Relaxed structures from a DFT study of SiCl3N(C(CH3)(NCH3))(CH3) adsorbed on Co/Si-terminated CoSi2(110)

They can include metastable forms and reference structures, such as a clean host or a free molecule. Learned potentials proposed many of the starting structures, and made any amorphous part.

A slab (C4Cl3Co40H9N2Si81), relaxed in rev-vdW-DF2 with the first 72 atoms held:
139
Lattice="13.1029 0 0 -4.3676 12.3535 0 0 0 27.5" pbc="T T F"
Co 0 0 6
Co 6.551 0 6
Si 2.184 0.772 6
Si 8.735 0.772 6
Si 0 2.316 6
Si 6.551 2.316 6
Co 2.184 3.088 6
Co 8.735 3.088 6
Si 4.368 3.861 6
Si 10.919 3.861 6
Si 2.184 5.405 6
Si 8.735 5.405 6
Co -2.184 6.177 6
Co 4.368 6.177 6
Si 0 6.949 6
Si 6.551 6.949 6
Si -2.184 8.493 6
Si 4.368 8.493 6
Co 0 9.265 6
Co 6.552 9.265 6
Si 2.184 10.037 6
Si 8.735 10.037 6
Si 0 11.581 6
Si 6.551 11.581 6
Co 3.276 0 7.891
Co 9.827 0 7.891
Si 5.46 0.772 7.891
Si 12.011 0.772 7.891
Si 3.276 2.316 7.891
Si 9.827 2.316 7.891
Co -1.092 3.088 7.891
Co 5.459 3.088 7.891
Si 1.092 3.861 7.891
Si 7.643 3.861 7.891
Si -1.092 5.405 7.891
Si 5.46 5.405 7.891
Co 1.092 6.177 7.891
Co 7.643 6.177 7.891
Si 3.276 6.949 7.891
Si 9.827 6.949 7.891
Si 1.092 8.493 7.891
Si 7.643 8.493 7.891
Co -3.276 9.265 7.891
Co 3.276 9.265 7.891
Si -1.092 10.037 7.891
Si 5.46 10.037 7.891
Si -3.276 11.581 7.891
Si 3.276 11.581 7.891
Co 0 0 9.783
Co 6.551 0 9.783
Si 2.184 0.772 9.783
Si 8.735 0.772 9.783
Si 0 2.316 9.783
Si 6.551 2.316 9.783
Co 2.184 3.088 9.783
Co 8.735 3.088 9.783
Si 4.368 3.861 9.783
Si 10.919 3.861 9.783
Si 2.184 5.405 9.783
Si 8.735 5.405 9.783
Co -2.184 6.177 9.783
Co 4.368 6.177 9.783
Si 0 6.949 9.783
Si 6.551 6.949 9.783
Si -2.184 8.493 9.783
Si 4.368 8.493 9.783
Co 0 9.265 9.783
Co 6.552 9.265 9.783
Si 2.184 10.037 9.783
Si 8.735 10.037 9.783
Si 0 11.581 9.783
Si 6.551 11.581 9.783
Co 5.455 3.11 11.62
Co 7.615 6.171 11.624
Co 3.285 9.246 11.645
Co 9.826 9.264 11.629
Co -1.089 12.352 11.627
Co 9.825 0.002 11.655
Si 5.473 0.78 11.696
Si 12.022 0.759 11.699
Si 3.269 2.318 11.688
Si 9.807 2.325 11.699
Co 12.007 3.088 11.666
Si 1.1 3.841 11.687
Si 7.649 3.851 11.703
Si -1.098 5.414 11.688
Co 1.121 6.18 11.694
Si 9.817 6.938 11.688
Si 1.088 8.514 11.695
Si 7.634 8.503 11.69
Si -1.084 10.032 11.695
Si 5.474 10.031 11.693
Si -3.284 11.587 11.699
Si 3.26 11.579 11.694
Si 5.409 5.432 11.782
Si 3.334 6.929 11.768
Si 2.216 0.741 13.546
Si 8.73 0.777 13.529
Si 0.025 2.303 13.523
Si 10.886 3.877 13.516
Si 2.227 5.339 13.49
Si -0.07 6.989 13.486
Si 6.619 6.955 13.526
Si 4.362 8.537 13.548
Si 2.199 10.043 13.547
Si 8.757 10.009 13.546
Si -0.027 11.611 13.545
Si 6.551 11.575 13.535
Co 6.549 0.007 13.567
Si 6.499 2.342 13.57
Co 2.195 3.07 13.568
Co 8.716 3.09 13.579
Si 4.406 3.782 13.562
Si 8.691 5.429 13.558
Co 10.896 6.181 13.56
Si -2.214 8.522 13.551
Co 0.001 9.283 13.568
Co 6.552 9.261 13.571
Co -4.365 12.343 13.575
Co 4.378 6.18 13.819
H 2.405 7.645 15.402
H 5.999 4.628 15.683
N 4.543 6.129 15.859
H 6.617 6.15 16.338
C 5.758 5.46 16.355
H 1.647 6.366 16.355
C 2.39 7.181 16.395
C 3.745 6.653 16.743
H 2.051 7.925 17.129
Cl 6.143 8.844 17.153
H 5.618 5.084 17.378
N 4.105 6.734 18.108
Si 5.35 7.775 18.693
H 2.7 5.295 18.755
C 3.088 6.272 19.076
H 2.251 6.979 19.184
Cl 6.818 6.724 19.659
H 3.559 6.141 20.059
Cl 4.538 9.058 20.073

A slab (C4Cl3Co40H9N2Si81), relaxed in rev-vdW-DF2 with the first 72 atoms held:
139
Lattice="13.1029 0 0 -4.3676 12.3535 0 0 0 27.5" pbc="T T F"
Co 0 0 6
Co 6.551 0 6
Si 2.184 0.772 6
Si 8.735 0.772 6
Si 0 2.316 6
Si 6.551 2.316 6
Co 2.184 3.088 6
Co 8.735 3.088 6
Si 4.368 3.861 6
Si 10.919 3.861 6
Si 2.184 5.405 6
Si 8.735 5.405 6
Co -2.184 6.177 6
Co 4.368 6.177 6
Si 0 6.949 6
Si 6.551 6.949 6
Si -2.184 8.493 6
Si 4.368 8.493 6
Co 0 9.265 6
Co 6.552 9.265 6
Si 2.184 10.037 6
Si 8.735 10.037 6
Si 0 11.581 6
Si 6.551 11.581 6
Co 3.276 0 7.891
Co 9.827 0 7.891
Si 5.46 0.772 7.891
Si 12.011 0.772 7.891
Si 3.276 2.316 7.891
Si 9.827 2.316 7.891
Co -1.092 3.088 7.891
Co 5.459 3.088 7.891
Si 1.092 3.861 7.891
Si 7.643 3.861 7.891
Si -1.092 5.405 7.891
Si 5.46 5.405 7.891
Co 1.092 6.177 7.891
Co 7.643 6.177 7.891
Si 3.276 6.949 7.891
Si 9.827 6.949 7.891
Si 1.092 8.493 7.891
Si 7.643 8.493 7.891
Co -3.276 9.265 7.891
Co 3.276 9.265 7.891
Si -1.092 10.037 7.891
Si 5.46 10.037 7.891
Si -3.276 11.581 7.891
Si 3.276 11.581 7.891
Co 0 0 9.783
Co 6.551 0 9.783
Si 2.184 0.772 9.783
Si 8.735 0.772 9.783
Si 0 2.316 9.783
Si 6.551 2.316 9.783
Co 2.184 3.088 9.783
Co 8.735 3.088 9.783
Si 4.368 3.861 9.783
Si 10.919 3.861 9.783
Si 2.184 5.405 9.783
Si 8.735 5.405 9.783
Co -2.184 6.177 9.783
Co 4.368 6.177 9.783
Si 0 6.949 9.783
Si 6.551 6.949 9.783
Si -2.184 8.493 9.783
Si 4.368 8.493 9.783
Co 0 9.265 9.783
Co 6.552 9.265 9.783
Si 2.184 10.037 9.783
Si 8.735 10.037 9.783
Si 0 11.581 9.783
Si 6.551 11.581 9.783
Co 5.459 3.094 11.617
Co 1.084 6.175 11.641
Co 7.693 6.189 11.605
Co 9.829 9.243 11.619
Co 3.267 9.259 11.637
Co -1.092 12.341 11.619
Si 5.466 0.764 11.701
Si 12.005 0.758 11.685
Si 3.286 2.305 11.676
Si 9.793 2.295 11.67
Si 1.119 3.866 11.697
Si 7.639 3.867 11.665
Si -1.117 5.449 11.75
Si 5.48 5.424 11.692
Si 3.296 6.938 11.699
Si 1.078 8.518 11.689
Si 7.628 8.503 11.708
Si -1.086 10.02 11.7
Si 5.461 10.011 11.703
Si -3.28 11.566 11.685
Si 3.25 11.581 11.703
Co 5.453 12.338 11.662
Co 11.976 3.139 11.813
Si 9.889 6.938 11.783
Si 0.138 2.19 13.413
Si 8.69 0.804 13.519
Si 6.51 2.317 13.547
Co 2.249 3.072 13.535
Co 8.7 3.11 13.524
Si 2.231 5.415 13.522
Si 0.081 7.005 13.497
Si 6.564 11.549 13.521
Si 2.241 0.727 13.579
Si 4.435 3.855 13.552
Si 10.795 3.91 13.614
Si 8.677 5.446 13.553
Co 4.412 6.198 13.567
Si 6.636 6.892 13.556
Si 4.322 8.522 13.56
Si -2.264 8.57 13.587
Co 6.527 9.235 13.58
Co -0.016 9.275 13.587
Si 2.196 10.014 13.551
Si 8.761 9.98 13.555
Si -0.051 11.605 13.553
Co 2.154 12.334 13.577
Co 8.743 12.303 13.554
Co -2.149 6.268 13.836
H 0.192 3.867 15.191
N -1.703 4.814 15.165
H 8.934 3.232 15.693
C -0.42 4.513 15.83
C 10.565 5.756 15.829
H 0.169 5.416 16.034
H -0.948 7.178 16.318
N 9.356 5.215 16.407
C 9.281 3.765 16.613
Cl 8.027 8.058 16.728
H -0.622 3.985 16.776
C -1.851 6.741 16.76
H 10.262 3.354 16.89
Cl 6.327 5.208 17.009
H -2.531 7.571 16.984
Si 8.148 6.098 17.275
H 8.563 3.527 17.41
H -1.595 6.25 17.718
Cl 8.557 6.026 19.292

A slab (C4Cl3Co40H9N2Si81), relaxed in rev-vdW-DF2 with the first 72 atoms held:
139
Lattice="13.1029 0 0 -4.3676 12.3535 0 0 0 27.5" pbc="T T F"
Co 0 0 6
Co 6.551 0 6
Si 2.184 0.772 6
Si 8.735 0.772 6
Si 0 2.316 6
Si 6.551 2.316 6
Co 2.184 3.088 6
Co 8.735 3.088 6
Si 4.368 3.861 6
Si 10.919 3.861 6
Si 2.184 5.405 6
Si 8.735 5.405 6
Co -2.184 6.177 6
Co 4.368 6.177 6
Si 0 6.949 6
Si 6.551 6.949 6
Si -2.184 8.493 6
Si 4.368 8.493 6
Co 0 9.265 6
Co 6.552 9.265 6
Si 2.184 10.037 6
Si 8.735 10.037 6
Si 0 11.581 6
Si 6.551 11.581 6
Co 3.276 0 7.891
Co 9.827 0 7.891
Si 5.46 0.772 7.891
Si 12.011 0.772 7.891
Si 3.276 2.316 7.891
Si 9.827 2.316 7.891
Co -1.092 3.088 7.891
Co 5.459 3.088 7.891
Si 1.092 3.861 7.891
Si 7.643 3.861 7.891
Si -1.092 5.405 7.891
Si 5.46 5.405 7.891
Co 1.092 6.177 7.891
Co 7.643 6.177 7.891
Si 3.276 6.949 7.891
Si 9.827 6.949 7.891
Si 1.092 8.493 7.891
Si 7.643 8.493 7.891
Co -3.276 9.265 7.891
Co 3.276 9.265 7.891
Si -1.092 10.037 7.891
Si 5.46 10.037 7.891
Si -3.276 11.581 7.891
Si 3.276 11.581 7.891
Co 0 0 9.783
Co 6.551 0 9.783
Si 2.184 0.772 9.783
Si 8.735 0.772 9.783
Si 0 2.316 9.783
Si 6.551 2.316 9.783
Co 2.184 3.088 9.783
Co 8.735 3.088 9.783
Si 4.368 3.861 9.783
Si 10.919 3.861 9.783
Si 2.184 5.405 9.783
Si 8.735 5.405 9.783
Co -2.184 6.177 9.783
Co 4.368 6.177 9.783
Si 0 6.949 9.783
Si 6.551 6.949 9.783
Si -2.184 8.493 9.783
Si 4.368 8.493 9.783
Co 0 9.265 9.783
Co 6.552 9.265 9.783
Si 2.184 10.037 9.783
Si 8.735 10.037 9.783
Si 0 11.581 9.783
Si 6.551 11.581 9.783
Co 5.458 3.087 11.629
Co 7.646 6.176 11.629
Co -3.28 9.29 11.623
Co -1.118 12.349 11.624
Co 9.855 0.003 11.681
Si 5.451 0.761 11.689
Si 3.265 2.326 11.691
Si 9.82 2.334 11.695
Co -1.083 3.068 11.654
Si 1.107 3.853 11.693
Si 7.65 3.855 11.694
Si -1.107 5.403 11.693
Si 5.451 5.41 11.698
Co 1.089 6.178 11.658
Si 3.287 6.938 11.698
Si 9.839 6.958 11.693
Si 1.074 8.503 11.698
Si 7.635 8.496 11.687
Co 3.273 9.266 11.665
Si -1.084 10.03 11.701
Si 5.469 10.02 11.687
Si 3.271 11.592 11.687
Si 12.066 0.748 11.768
Si -3.323 11.614 11.78
Si 2.252 0.774 13.535
Si 8.681 0.801 13.495
Si 0.005 2.349 13.546
Si 6.521 2.342 13.548
Si 4.39 3.835 13.545
Si 10.921 3.873 13.537
Si 2.189 5.393 13.53
Si 8.708 5.431 13.543
Si 6.582 6.928 13.545
Si -0.011 6.959 13.524
Si 4.395 8.483 13.524
Si 8.768 9.965 13.548
Si 2.157 10.052 13.517
Si 6.573 11.531 13.499
Co 6.535 0.004 13.56
Co 2.185 3.083 13.574
Co 8.732 3.101 13.569
Co 4.372 6.168 13.573
Co 10.914 6.186 13.565
Si -2.229 8.518 13.563
Co -0.015 9.27 13.578
Co 6.564 9.255 13.57
Si -0.042 11.609 13.558
Co 0.01 0.004 13.816
H 11.334 1.636 15.583
H -2.214 11.855 15.877
N -4.284 12.14 15.854
H -3.126 10.364 16.128
H 10.183 0.41 16.188
C 11.107 0.969 16.42
C -3.102 11.438 16.372
C 12.222 0.021 16.699
H 7.628 9.881 16.824
H 10.886 1.576 17.312
H -3.008 11.568 17.46
C 7.809 10.196 17.861
N 7.775 11.678 17.924
H 8.766 9.778 18.205
H 7 9.785 18.482
Si 11.856 0.084 19.444
Cl -0.418 1.949 19.437
Cl 9.866 0.234 19.902
Cl 8.375 11.297 20.888

A slab (C4Cl3Co40H9N2Si81), relaxed in rev-vdW-DF2 with the first 72 atoms held:
139
Lattice="13.1029 0 0 -4.3676 12.3535 0 0 0 27.5" pbc="T T F"
Co 0 0 6
Co 6.551 0 6
Si 2.184 0.772 6
Si 8.735 0.772 6
Si 0 2.316 6
Si 6.551 2.316 6
Co 2.184 3.088 6
Co 8.735 3.088 6
Si 4.368 3.861 6
Si 10.919 3.861 6
Si 2.184 5.405 6
Si 8.735 5.405 6
Co -2.184 6.177 6
Co 4.368 6.177 6
Si 0 6.949 6
Si 6.551 6.949 6
Si -2.184 8.493 6
Si 4.368 8.493 6
Co 0 9.265 6
Co 6.552 9.265 6
Si 2.184 10.037 6
Si 8.735 10.037 6
Si 0 11.581 6
Si 6.551 11.581 6
Co 3.276 0 7.891
Co 9.827 0 7.891
Si 5.46 0.772 7.891
Si 12.011 0.772 7.891
Si 3.276 2.316 7.891
Si 9.827 2.316 7.891
Co -1.092 3.088 7.891
Co 5.459 3.088 7.891
Si 1.092 3.861 7.891
Si 7.643 3.861 7.891
Si -1.092 5.405 7.891
Si 5.46 5.405 7.891
Co 1.092 6.177 7.891
Co 7.643 6.177 7.891
Si 3.276 6.949 7.891
Si 9.827 6.949 7.891
Si 1.092 8.493 7.891
Si 7.643 8.493 7.891
Co -3.276 9.265 7.891
Co 3.276 9.265 7.891
Si -1.092 10.037 7.891
Si 5.46 10.037 7.891
Si -3.276 11.581 7.891
Si 3.276 11.581 7.891
Co 0 0 9.783
Co 6.551 0 9.783
Si 2.184 0.772 9.783
Si 8.735 0.772 9.783
Si 0 2.316 9.783
Si 6.551 2.316 9.783
Co 2.184 3.088 9.783
Co 8.735 3.088 9.783
Si 4.368 3.861 9.783
Si 10.919 3.861 9.783
Si 2.184 5.405 9.783
Si 8.735 5.405 9.783
Co -2.184 6.177 9.783
Co 4.368 6.177 9.783
Si 0 6.949 9.783
Si 6.551 6.949 9.783
Si -2.184 8.493 9.783
Si 4.368 8.493 9.783
Co 0 9.265 9.783
Co 6.552 9.265 9.783
Si 2.184 10.037 9.783
Si 8.735 10.037 9.783
Si 0 11.581 9.783
Si 6.551 11.581 9.783
Co 3.274 -0.001 11.629
Co 5.463 3.086 11.628
Co 7.639 6.199 11.621
Co 9.799 9.26 11.624
Co 5.469 12.335 11.645
Si 5.467 0.767 11.695
Si 12.026 0.766 11.693
Si 3.267 2.322 11.699
Si 9.812 2.314 11.694
Co 12.008 3.09 11.655
Si 1.103 3.848 11.699
Si 7.657 3.869 11.695
Si -1.112 5.413 11.699
Si 5.452 5.406 11.688
Co 1.088 6.177 11.665
Si 3.284 6.929 11.687
Si 9.833 6.94 11.703
Si 1.086 8.502 11.688
Co 3.305 9.269 11.692
Si -1.102 10.026 11.688
Si -3.285 11.592 11.69
Si 3.271 11.602 11.695
Si 7.593 8.521 11.782
Si 5.517 10.017 11.769
Si 2.204 0.745 13.546
Si 8.75 0.778 13.547
Si -0.001 2.31 13.534
Si 6.525 2.345 13.544
Si 4.399 3.831 13.546
Si 10.914 3.865 13.529
Si 2.208 5.392 13.523
Si -0.032 6.964 13.516
Si 4.407 8.43 13.493
Si 8.802 10.044 13.526
Si 2.117 10.075 13.489
Si -0.029 11.61 13.55
Si 6.545 11.625 13.548
Co 6.553 0.017 13.568
Co 2.187 3.079 13.575
Co 8.732 3.095 13.566
Si 8.683 5.43 13.569
Co 4.378 6.16 13.568
Co 10.9 6.178 13.579
Si 6.588 6.872 13.56
Si -2.228 8.517 13.558
Co -0.022 9.27 13.56
Co -4.367 12.35 13.571
Co 6.561 9.268 13.819
H 4.594 10.742 15.403
H 8.176 7.711 15.683
N 6.727 9.218 15.859
H 8.801 9.23 16.338
C 7.939 8.544 16.355
H 3.833 9.466 16.357
C 4.579 10.279 16.397
C 5.932 9.747 16.743
H 4.243 11.024 17.13
Cl 8.344 11.926 17.148
H 7.798 8.169 17.378
N 6.294 9.828 18.108
Si 7.549 10.861 18.689
H 4.88 8.4 18.759
C 5.276 9.375 19.078
H 4.444 10.088 19.187
Cl 9.014 9.799 19.648
H 5.747 9.241 20.06
Cl 6.751 12.148 20.073
